Computed values

Compound & Space group & Method & Result \\
\hline
AgSb2TeS3 & R-3m & r²SCAN+rVV10 & unscreened free-carrier plasma energy ħω_p 1.84 eV; smallest principal value of unscreened ħω_p 1.71 eV; lowest-energy plasmon 16.43 eV; solar absorptance αs (opaque) 62 %; visible transmittance T_vis at a film thickness of 10 nm 33 %; bandwidth of hyperbolic dispersion 0.00 eV \\
BaEu2PtO5 & P-4b2 & DFT (r2SCAN) & unscreened free-carrier plasma energy ħω_p 0.61 eV; smallest principal value of unscreened ħω_p 0.49 eV; solar absorptance αs (opaque) 84 %; visible transmittance T_vis at a film thickness of 10 nm 86 %; mean imaginary part of the interband dielectric function from 800 to 2500 nm 4.0 \\
NbMnFe4 & F-43m & DFT (r2SCAN) & unscreened free-carrier plasma energy ħω_p 3.03 eV; lowest-energy plasmon 9.56 eV; −ε′/ε″ (633 nm) 0.02; solar absorptance αs (opaque) 40 %; visible transmittance T_vis at a film thickness of 10 nm 17 %; mean imaginary part of the interband dielectric function from 800 to 2500 nm 45 \\
LaRuGa4 & Cmcm & DFT (r2SCAN) & unscreened free-carrier plasma energy ħω_p 3.89 eV; smallest principal value of unscreened ħω_p 2.66 eV; lowest-energy plasmon 14.17 eV; −ε′/ε″ (633 nm) 0.07; solar absorptance αs (opaque) 37 %; visible transmittance T_vis at a film thickness of 10 nm 19 % \\
SrNiPdGe2 & I-4m2 & DFT (r2SCAN) & unscreened free-carrier plasma energy ħω_p 5.22 eV; smallest principal value of unscreened ħω_p 5.11 eV; lowest-energy plasmon 13.98 eV; −ε′/ε″ (633 nm) 0.09; solar absorptance αs (opaque) 43 %; visible transmittance T_vis at a film thickness of 10 nm 42 % \\
ZrTi2AgN & P4/mmm & DFT (r2SCAN) & unscreened free-carrier plasma energy ħω_p 2.68 eV; smallest principal value of unscreened ħω_p 2.36 eV; lowest-energy plasmon 13.68 eV; solar absorptance αs (opaque) 46 %; visible transmittance T_vis at a film thickness of 10 nm 24 %; bandwidth of hyperbolic dispersion 0.00 eV \\
InGa2Te4 & I-42m & r²SCAN+rVV10 & unscreened free-carrier plasma energy ħω_p 3.01 eV; smallest principal value of unscreened ħω_p 1.69 eV; lowest-energy plasmon 14.84 eV; solar absorptance αs (opaque) 68 %; visible transmittance T_vis at a film thickness of 10 nm 53 %; bandwidth of hyperbolic dispersion 0.03 eV \\
Ni3Sb & Pm-3m & DFT (r2SCAN) & unscreened free-carrier plasma energy ħω_p 4.20 eV; lowest-energy plasmon 16.76 eV; −ε′/ε″ (633 nm) 0.47; solar absorptance αs (opaque) 41 %; visible transmittance T_vis at a film thickness of 10 nm 28 %; mean imaginary part of the interband dielectric function from 800 to 2500 nm 33 \\